[rev-vdW-DF2 on r2SCAN+rVV10 geometries] single Li atom on freestanding 1H-phase WS₂ monolayer with two S vacancies on opposite faces at nearest sites (remark: the same calculation in r2SCAN+rVV10 missed its lab check): binding energy at the most stable site, relative to the free atom (positive = bound) = 2.21 eV, most favorable site energy, adatom on the perfect sheet as reference = -0.92 eV
[RPBE on rescaled r2SCAN geometries] Cu (space group Fm-3m), Ta-H pair (Ta on Cu's site and interstitial H), 108-site supercell (remark: not checked against measurements): maximum binding energy among the configurations examined (attraction positive) = 0.099 eV
[rev-vdW-DF2 on r2SCAN+rVV10 geometries] single Cu adatom on a free-standing pristine InSe monolayer (remark: the same calculation in r2SCAN+rVV10 missed its lab check): binding energy at the most stable site, relative to the free atom (positive = bound) = 1.82 eV
[HSE06+rVV10 on r2SCAN+rVV10 geometries] Cu adatom on freestanding perfect graphene, biaxially stretched by 4% (remark: the same calculation in r2SCAN+rVV10 missed its lab check): binding energy at the most stable site, relative to the free atom (positive = bound) = 0.38 eV, relative energy of the permeation transition state (reference: isolated atom) = 6.84 eV
[HSE06+rVV10 on r2SCAN+rVV10 geometries] single Zr adatom on freestanding monolayer graphene with a divacancy edged by 4 alternating N and O dopants (remark: the same calculation in r2SCAN+rVV10 missed its lab check): binding energy at the most stable site, relative to the free atom (positive = bound) = 7.57 eV, relative energy of the permeation transition state (reference: isolated atom) = -4.51 eV, most favorable site energy, adatom on the perfect sheet as reference = -5.56 eV, transition-state energy of through-layer migration, adatom on the pristine layer as reference = -2.51 eV
[PBEsol on rescaled r2SCAN geometries] Al (space group #225), Cu-S complex (substitutional Cu and off-center substitutional S on two Al sites), supercell of 108 sites, pair distance 2.34 Å, ideal sites 2.82 Å apart, no shared host neighbours, S with 4 neighbouring Al (remark: the same calculation in r2SCAN missed its lab check on indium's pairs in Cu and Ag; takes r2SCAN's k-mesh correction, which is too large for this functional; may include binding to the vacancy beside S; may not be converged with the k-mesh): E_bind (> 0 attractive, < 0 repulsive) = 0.124 eV
[rev-vdW-DF2 on r2SCAN+rVV10 geometries] one W atom on a perfect, vacancy-free 1H-MoSe₂ ML sheet (freestanding) (remark: the same calculation in r2SCAN+rVV10 missed its lab check; a lower state that displaces an atom of the sheet isn't counted): binding energy at the most stable site, relative to the free atom (positive = bound) = 3.50 eV
[RPBE on r2SCAN+rVV10 geometries] one Ga atom on free-standing monolayer 1H-MoS2 with one Mo vacancy (remark: the same calculation in r2SCAN+rVV10 missed its lab check): binding energy at the most stable site, relative to the free atom (positive = bound) = 4.32 eV, most favorable site energy, adatom on the perfect sheet as reference = -3.56 eV
[rev-vdW-DF2 on r2SCAN+rVV10 geometries] lone Hf adatom on a suspended 1H-MoS₂ sheet, one layer thick, where the three S columns around one ring are vacant (remark: the same calculation in r2SCAN+rVV10 missed its lab check): binding energy at the most stable site, relative to the free atom (positive = bound) = 7.66 eV, relative energy of the permeation transition state (reference: isolated atom) = -5.03 eV, most favorable site energy, adatom on the perfect sheet as reference = -5.04 eV, transition-state energy of through-layer migration, adatom on the pristine layer as reference = -2.42 eV
[rev-vdW-DF2 on r2SCAN+rVV10 geometries] single Ti atom on freestanding 1H-phase WS₂ monolayer with two S vacancies on opposite faces at nearest sites (remark: the same calculation in r2SCAN+rVV10 missed its lab check): binding energy at the most stable site, relative to the free atom (positive = bound) = 4.81 eV, relative energy of the permeation transition state (reference: isolated atom) = -0.46 eV, most favorable site energy, adatom on the perfect sheet as reference = -2.64 eV, transition-state energy of through-layer migration, adatom on the pristine layer as reference = 1.71 eV
[RPBE on r2SCAN+rVV10 geometries] one Sb atom on substrate-free graphene with a V_6 hole (one C6 ring removed) and one H attached to each of its 6 rim atoms (remark: the same calculation in r2SCAN+rVV10 missed its lab check): binding energy at the most stable site, relative to the free atom (positive = bound) = -0.11 eV, relative energy of the permeation transition state (reference: isolated atom) = 1.65 eV, most favorable site energy, adatom on the perfect sheet as reference = 0.02 eV, transition-state energy of through-layer migration, adatom on the pristine layer as reference = 1.57 eV
[rev-vdW-DF2 on r2SCAN+rVV10 geometries] single Zr atom on freestanding pristine monolayer 1T-PtSe₂ (remark: the same calculation in r2SCAN+rVV10 missed its lab check): binding energy at the most stable site, relative to the free atom (positive = bound) = 7.48 eV, relative energy of the permeation transition state (reference: isolated atom) = -4.08 eV
[HSE06+rVV10 on r2SCAN+rVV10 geometries] one Zn atom on free-standing monolayer 1H-MoS2 with O in place of one S of the upper face (remark: the same calculation in r2SCAN+rVV10 missed its lab check): binding energy at the most stable site, relative to the free atom (positive = bound) = 0.35 eV, relative energy of the permeation transition state (reference: isolated atom) = 4.53 eV, most favorable site energy, adatom on the perfect sheet as reference = -0.14 eV, transition-state energy of through-layer migration, adatom on the pristine layer as reference = 4.74 eV
[RPBE on r2SCAN+rVV10 geometries] one Hf adatom on unsupported graphene with a four-atom hole (a C and its three first neighbours) whose 6 dangling bonds are each passivated by one H (remark: the same calculation in r2SCAN+rVV10 missed its lab check; a lower state that displaces an atom of the sheet isn't counted): binding energy at the most stable site, relative to the free atom (positive = bound) = 2.57 eV, most favorable site energy, adatom on the perfect sheet as reference = -1.69 eV
[RPBE on r2SCAN+rVV10 geometries] one Pd atom on a free-standing 1H-MoSe₂ sheet with a MoSe3 vacancy complex cut from the top side, three Se neighbours of the missing Mo being absent (remark: the same calculation in r2SCAN+rVV10 missed its lab check): binding energy at the most stable site, relative to the free atom (positive = bound) = 3.75 eV, relative energy of the permeation transition state (reference: isolated atom) = -3.10 eV, most favorable site energy, adatom on the perfect sheet as reference = -2.36 eV, transition-state energy of through-layer migration, adatom on the pristine layer as reference = -1.72 eV
[HSE06+rVV10 on r2SCAN+rVV10 geometries] one Li atom on a perfect, vacancy-free 1H-WSe₂ ML sheet (freestanding) (remark: the same calculation in r2SCAN+rVV10 missed its lab check): binding energy at the most stable site, relative to the free atom (positive = bound) = 1.18 eV, relative energy of the permeation transition state (reference: isolated atom) = 1.61 eV